Computed values

At the r2SCAN level, rhombohedral Zn₃MnCr₈Se₁₆ (space group R3m) shows a formation energy of -0.88 eV per atom.